Simulation summary

At the r2SCAN meta-GGA level, Pt14CuGe (P-1) shows a net spin moment of 0.00 μ_B/atom. According to r2SCAN+U+rVV10, La2Cu2O5 (Cmcm) has a net spin moment of 0.00 μ_B/atom. According to r2SCAN meta-GGA, Ga4Sb2O9 (Pbam) has a net spin moment of 0.00 μ_B/atom. According to r2SCAN meta-GGA, NaMgHf2AuB5 (P-3m1) has a net spin moment of 0.00 μ_B/atom. At the r2SCAN meta-GGA level, YIn7Ge7O24(CO4) (P1) shows a net spin moment of 0.00 μ_B/atom. At the r2SCAN meta-GGA level, Ta4WNi15 (I4/m) shows a net spin moment of 0.00 μ_B/atom. At the r2SCAN+U+rVV10 level, Co12[BO(OH)2](OH)23 (P1) (remark: the magnetic order is undecided) shows a net spin moment of 0.38 μ_B/atom. According to r2SCAN+rVV10, ZnSn2Sb (I-42d) has a net spin moment of 0.00 μ_B/atom. According to HSE06 hybrid DFT, Na2SiO3 (Cmc2_1) has a net spin moment of 0.00 μ_B/atom. At the r2SCAN meta-GGA level, CoMnTe2 (P-3m1) shows a net spin moment of 1.50 μ_B/atom. At the r2SCAN meta-GGA level, Fe3CoB4 (Pmm2) shows a net spin moment of 0.32 μ_B/atom. According to r2SCAN meta-GGA, Hf3TaCd2B6 (P3m1) has a net spin moment of 0.00 μ_B/atom. At the r2SCAN meta-GGA level, CaCuF4 (I4/mcm) shows a net spin moment of 0.00 μ_B/atom. According to r2SCAN meta-GGA, SrNb8O14 (Pbam) has a net spin moment of 0.00 μ_B/atom. According to r2SCAN meta-GGA, TaW3 (Fm-3m) has a net spin moment of 0.00 μ_B/atom. At the BEEF-vdW level, half-Heusler TaIrGe shows a net spin moment of 0.00 μ_B/atom. According to r2SCAN meta-GGA, LaSiO3F (P-62c) has a net spin moment of 0.00 μ_B/atom. According to HSE06 hybrid DFT, Cu2Si2O5 (Ccc2) has a net spin moment of 0.00 μ_B/atom. At the r2SCAN+D4 level, GaGe2Si15Te2 (Cmc2_1) shows a net spin moment of 0.00 μ_B/atom. According to r2SCAN meta-GGA, Hf2TiNbC4 (P2/m) has a net spin moment of 0.00 μ_B/atom. At the r2SCAN+rVV10 level, Sr3SnO (R-3m) shows a net spin moment of 0.00 μ_B/atom. At the HSE06 hybrid DFT level, La2ZnP4 (P21) shows a net spin moment of 0.00 μ_B/atom. At the r2SCAN meta-GGA level, B3 CaTe shows a net spin moment of 0.00 μ_B/atom. According to r2SCAN+U, Hg4Ti6Ta4O25 (P2/c) has a net spin moment of 0.00 μ_B/atom. At the DFT-LDA level, RaBa3O4 (Pm-3m) shows a net spin moment of 0.00 μ_B/atom. At the r2SCAN meta-GGA level, Bi4Co6O19 (I23) shows a net spin moment of 0.28 μ_B/atom. According to r2SCAN meta-GGA, Rb2CuZn2Ga2AlS8 (Cc) has a net spin moment of 0.00 μ_B/atom. According to r2SCAN meta-GGA, InTi4N5 (R-3m) has a net spin moment of 0.00 μ_B/atom. At the r2SCAN+U level, ZnV3O8 (C2/c) shows a net spin moment of 0.08 μ_B/atom. At the r2SCAN meta-GGA level, NaNiSi2O6 (C2/c) shows a net spin moment of 0.00 μ_B/atom. According to HSEsol, Ag3In4O8 (R-3m) has a net spin moment of 0.07 μ_B/atom. At the r2SCAN+rVV10 level, TlInCl2 (Amm2) shows a net spin moment of 0.00 μ_B/atom.